Computed values

Calculations on Hf$_{3}$Ti$_{3}$NiAl$_{2}$ (space group Amm2, #38) with DFT-PBEsol yield a DOS at the Fermi level of 1.118 states/eV per atom.
Calculations on HfSnS$_{2}$Se$_{2}$ (space group P2/m, #10) with PBE+D3(BJ) yield a DOS at the Fermi level of 0.144 states/eV per atom, a modulus of rigidity (Hill average) of 19.16 GPa and a polycrystalline Young's modulus (Hill) of 48.59 GPa.
With DFT (LDA), we obtain for Ta$_{2}$MoZn (space group Fm$\bar{3}$m, #225) (remark: doubtful) a DOS at the Fermi level of 0.204 states/eV per atom and a mean Fermi velocity ⟨v$_{F}$⟩ of 2.802 10⁵ m/s.
With DFT (LDA), we obtain for CuCoPtNi (space group Pmmm, #47) ((100) plane strained biaxially by -0.75%) a DOS at the Fermi level of 1.383 states/eV per atom, a mean Fermi velocity ⟨v$_{F}$⟩ of 2.603 10⁵ m/s, a spin polarization near the Fermi level of -59.15 %, a maximum site-projected spin moment of 1.600 μ_B, an energy difference ΔE with respect to the unstrained lattice of 0.994 meV/atom and an avg. in-plane stress (+ = tension) of -1.980 GPa.
With DFT-PBE, we obtain for ordered W$_{0.5}$Mo$_{0.5}$N (space group Pmm2, #25) ((010) plane strained biaxially by +3%) a DOS at the Fermi level of 0.570 states/eV per atom, a mean Fermi velocity ⟨v$_{F}$⟩ of 4.929 10⁵ m/s, an energy difference ΔE with respect to the unstrained lattice of 33.98 meV/atom and an avg. in-plane stress (+ = tension) of 16.96 GPa.
With DFT-PBEsol, we obtain for TlInNP (space group R3m) (at 3 GPa) a DOS at the Fermi level of 0.190 states/eV per atom.
Calculations on CoPtPdZn (space group Pmm2, #25) ((100) plane strained biaxially by +2%) with DFT-r2SCAN yield a DOS at the Fermi level of 0.405 states/eV per atom, a mean Fermi velocity ⟨v$_{F}$⟩ of 5.927 10⁵ m/s, a spin polarization near the Fermi level of -38.55 % and a maximum site-projected spin moment of 2.245 μ_B.
Calculations on CaAg$_{5}$ (space group P6/mmm, #191) with DFT-PBEsol yield a DOS at the Fermi level of 0.398 states/eV per atom.
Calculations on CeZr$_{3}$ (space group Pm$\bar{3}$m, #221) with DFT-PBE yield a DOS at the Fermi level of 1.895 states/eV per atom and a mean Fermi velocity ⟨v$_{F}$⟩ of 3.063 10⁵ m/s.
With AM05, we obtain for zincblende Sn$_{0.5}$Ge$_{0.5}$ (P = 1.5 GPa) a DOS at the Fermi level of 0.037 states/eV per atom.
With DFT-PBE, we obtain for VCu$_{2}$Sn (space group Ama2, #40) a DOS at the Fermi level of 0.542 states/eV per atom, a spin polarization near the Fermi level of -19.82 % and a maximum site-projected spin moment of 0.605 μ_B.
With DFT-PBEsol, we obtain for RhCu (space group P-6m2) a DOS at the Fermi level of 1.289 states/eV per atom, a mean Fermi velocity ⟨v$_{F}$⟩ of 2.916 10⁵ m/s, a modulus of rigidity (Hill average) of 78.80 GPa, a polycrystalline Young's modulus (Hill) of 211.2 GPa, an elastic stiffness constant C$_{11}$ of 360.3 GPa and an elastic stiffness constant C$_{12}$ of 176.0 GPa.